Calculations on the reaction Ru(CH2CHCHCH2)(PhEt)* → Ru(CH2CHCHCH)(PhEt)* + H* on Ru(0001) precovered with 0.6 PhEt per nm² (1.59 nm² cell, PhEt: ethylbenzene) with harmonic transition-state theory on optB88-vdW//rev-vdW-DF2 (remark: the same calculation in rev-vdW-DF2 missed its lab check on clean surfaces' barriers; a bond is so stretched that an adsorbate may be little more than its pieces; may be too fast, as any rise to the separated fragments isn't counted) yield a log10(k_1/s⁻¹), forward step, T = 200 °C of 9.4, a log10(k_1/s⁻¹), forward step, T = 300 °C of 9.9 and a log10(k_1/s⁻¹), forward step, T = 400 °C of 10.2.
Calculations on Al(N(CH3)2)2(ads) + ZrI4(ads) → Al(N(CH3)2)2I(ads) + ZrI3(ads) on Al-terminated D0₂₃-ZrAl3(110) with harmonic transition-state theory on RPBE//rev-vdW-DF2 yield a log10(k_f/s⁻¹) at 200 °C, per site at unit coverages of 6.0, a log10(k_f/s⁻¹) at 300 °C, per site at unit coverages of 7.1, a log10(k_f/s⁻¹) at 400 °C, per site at unit coverages of 7.9 and a log10 of the reverse rate coefficient in s⁻¹ per surface site at 300 °C, for unit coverages of the reacting species of 9.2.
With harmonic transition-state theory on RPBE//rev-vdW-DF2, we obtain for Si(CH3)3(OH)* dissociation into Si(CH3)3* and OH* on W(110) a log10(k_1/s⁻¹), forward step, T = 200 °C of 0.7, a log10(k_1/s⁻¹), forward step, T = 300 °C of 2.5, a log10(k_1/s⁻¹), forward step, T = 400 °C of 3.8, a log10 of the reverse rate coefficient in s⁻¹ per surface site at 300 °C, for unit coverages of the reacting species of 3.3 and a log10 of the reactive sticking coefficient at 300 °C of -13.3.
With harmonic transition-state theory on optB88-vdW//rev-vdW-DF2, we obtain for the splitting of surface-bound H2O2 into 2 surface-bound OH fragments on the (111) face of iridium already carrying 2.9 CH2CHCH2 per square nanometer (simulation cell of 1.03 nm² in the surface plane) (remark: the same calculation in rev-vdW-DF2 missed its lab check on clean surfaces' barriers) a log10(k_1/s⁻¹), forward step, T = 200 °C of 11.6, a log10(k_1/s⁻¹), forward step, T = 300 °C of 11.8, a log10(k_1/s⁻¹), forward step, T = 400 °C of 11.9 and a log10 of the reverse rate coefficient in s⁻¹ per surface site at 300 °C, for unit coverages of the reacting species of -9.9.
With harmonic transition-state theory on r2SCAN+rVV10//rev-vdW-DF2, we obtain for the splitting of surface-bound NiCl2 into surface-bound NiCl and Cl on the Ni/Si-terminated (111) face of NiSi already carrying 2.6 adsorbed silicon atoms per square nanometer (simulation cell of 1.16 nm² in the surface plane) (remark: the same calculation in rev-vdW-DF2 missed its lab check on clean surfaces' barriers; it may split as it lands) a log10(k_1/s⁻¹), forward step, T = 200 °C of 10.0, a log10(k_1/s⁻¹), forward step, T = 300 °C of 10.5 and a log10(k_1/s⁻¹), forward step, T = 400 °C of 10.8.
Calculations on the reaction Ti(N(CH3)2)3(Cp)* → Ti(N(CH3)2)3* + (Cp)* on Si-terminated C54-TiSi2(111) precovered with 3.3 N(CH3)2 per nm² (simulation cell of 1.82 nm² in the surface plane) with harmonic transition-state theory on r2SCAN+rVV10//rev-vdW-DF2 (remark: the same calculation in rev-vdW-DF2 missed its lab check on clean surfaces' barriers; may be too fast, as any rise to the separated fragments isn't counted) yield a log10(k_1/s⁻¹), forward step, T = 200 °C of -14.2, a log10(k_1/s⁻¹), forward step, T = 300 °C of -9.7, a log10(k_1/s⁻¹), forward step, T = 400 °C of -6.5 and a log10 of the reactive uptake coefficient at 300 °C, excluding site blocking by the layer of -22.0.
Calculations on the reaction AlH(CH3)2* → AlH(CH3)* + CH3* on Al/Ni-terminated NiAl(110) precovered with 3.2 CH2CHCH2 per nm² (0.94 nm² cell) with harmonic transition-state theory on r2SCAN+rVV10//rev-vdW-DF2 (remark: the same calculation in rev-vdW-DF2 missed its lab check on clean surfaces' barriers; the saddle has no imaginary mode on a rigid slab) yield a log10(k_1/s⁻¹), forward step, T = 200 °C of 8.5, a log10(k_1/s⁻¹), forward step, T = 300 °C of 9.3, a log10(k_1/s⁻¹), forward step, T = 400 °C of 9.8, a log10 of the reverse rate coefficient in s⁻¹ per surface site at 300 °C, for unit coverages of the reacting species of 8.9 and a log10 of the reactive uptake coefficient at 300 °C, excluding site blocking by the layer of 0.0.
Calculations on the H-transfer step from adsorbed CH2CCHC to the Rh(100) surface, CH2CCHC* → CHCCHC* + H* with harmonic transition-state theory on rev-vdW-DF2 (remark: this method missed its lab check on barriers) yield a log10(k_1/s⁻¹), forward step, T = 200 °C of 11.2, a log10(k_1/s⁻¹), forward step, T = 300 °C of 11.5, a log10(k_1/s⁻¹), forward step, T = 400 °C of 11.8 and a log10 of the reverse rate coefficient in s⁻¹ per surface site at 300 °C, for unit coverages of the reacting species of 7.0.
Calculations on the decomposition of adsorbed CCHCC into adsorbed CHCC and adsorbed C on Al/Cu-terminated θ-CuAl2(101) with harmonic transition-state theory on rev-vdW-DF2 (remark: this method missed its lab check on barriers; the surface itself rearranges) yield a log10(k_1/s⁻¹), forward step, T = 200 °C of 3.0, a log10(k_1/s⁻¹), forward step, T = 300 °C of 4.9, a log10(k_1/s⁻¹), forward step, T = 400 °C of 6.2 and a log10 of the reverse rate coefficient in s⁻¹ per surface site at 300 °C, for unit coverages of the reacting species of 3.3.
Calculations on the decomposition of *HCOOH to *HCO and *OH on CO-modified Mo(110) (CO coverage 7.1 nm⁻²) (simulation cell of 1.12 nm² in the surface plane) with harmonic transition-state theory on RPBE//rev-vdW-DF2 yield a log10(k_1/s⁻¹), forward step, T = 200 °C of 11.5, a log10(k_1/s⁻¹), forward step, T = 300 °C of 11.9 and a log10(k_1/s⁻¹), forward step, T = 400 °C of 12.1.
With harmonic transition-state theory on optB88-vdW//rev-vdW-DF2, we obtain for Co(CH2CHCH2)(CO)3* dissociation into Co(CH2CHCH2)(CO)2* and CO* on Co(0001) (remark: the same calculation in rev-vdW-DF2 missed its lab check on barriers; a ligand is bound by another atom than usual; it probably has a faster way to split; the saddle is mainly another motion than the bond's breaking) a log10(k_1/s⁻¹), forward step, T = 200 °C of 11.1, a log10(k_1/s⁻¹), forward step, T = 300 °C of 11.4 and a log10(k_1/s⁻¹), forward step, T = 400 °C of 11.6.
Calculations on the reaction Al(acac)(CH3)* → Al(acac)* + CH3* on Al/Cu-terminated η2-CuAl(001) (axes b < c < a) (acac: acetylacetonate) with harmonic transition-state theory on RPBE//rev-vdW-DF2 (remark: the barrier may be too low, as DFT didn't follow the whole path; a much lower path may exist) yield a log10(k_1/s⁻¹), forward step, T = 200 °C of -1.4, a log10(k_1/s⁻¹), forward step, T = 300 °C of 1.2, a log10(k_1/s⁻¹), forward step, T = 400 °C of 3.1 and a log10 of the reverse rate coefficient in s⁻¹ per surface site at 300 °C, for unit coverages of the reacting species of 7.2.
With harmonic transition-state theory on rev-vdW-DF2, we obtain for the process Hf(NH3)Cl2(a) → Hf(HCl)(NH2)Cl(a) at the Hf/N-terminated HfN(100) surface (remark: this method missed its lab check on barriers; only an estimate, as no saddle converged) a log10(k_1/s⁻¹), forward step, T = 200 °C of -2.8, a log10(k_1/s⁻¹), forward step, T = 300 °C of -0.1, a log10(k_1/s⁻¹), forward step, T = 400 °C of 1.9 and a log10 of the reverse rate constant in s⁻¹ at 300 °C of 12.3.
With harmonic transition-state theory on rev-vdW-DF2, we obtain for CH3C(C)CH* dissociation into CH3CCH* and C* on the Al/Ru-terminated RuAl(110) surface (remark: this method missed its lab check on barriers) a log10(k_1/s⁻¹), forward step, T = 200 °C of 4.4, a log10(k_1/s⁻¹), forward step, T = 300 °C of 5.9, a log10(k_1/s⁻¹), forward step, T = 400 °C of 7.0 and a log10 of the reverse rate coefficient in s⁻¹ per surface site at 300 °C, for unit coverages of the reacting species of -0.2.
Calculations on C2H2* → 2 CH* on Si-terminated Mo3Si(110) with 17.7 nm⁻² of preadsorbed Si (simulation cell of 1.35 nm² in the surface plane) with harmonic transition-state theory on r2SCAN+rVV10//rev-vdW-DF2 (remark: the same calculation in rev-vdW-DF2 missed its lab check on clean surfaces' barriers; the surface itself rearranges; the search may have missed a lower arrangement of the layer; the barrier may be too low, as DFT didn't follow the whole path) yield a log10(k_1/s⁻¹), forward step, T = 200 °C of -1.3, a log10(k_1/s⁻¹), forward step, T = 300 °C of 1.2, a log10(k_1/s⁻¹), forward step, T = 400 °C of 3.0 and a log10 of the reactive sticking coefficient at 300 °C of 0.0.
With harmonic transition-state theory on optB88-vdW//rev-vdW-DF2, we obtain for decomposition of H2* to 2 H* on Si-terminated Mo5Si3(110) (remark: the same calculation in rev-vdW-DF2 missed its lab check on barriers; the path may rise further; probably too high; only an estimate, as no saddle converged) a log10(k_1/s⁻¹), forward step, T = 200 °C of 10.5, a log10(k_1/s⁻¹), forward step, T = 300 °C of 10.8, a log10(k_1/s⁻¹), forward step, T = 400 °C of 11.0, a log10 of the reverse rate coefficient in s⁻¹ per surface site at 300 °C, for unit coverages of the reacting species of 6.0 and a log10 of the reactive sticking coefficient at 300 °C of -0.5.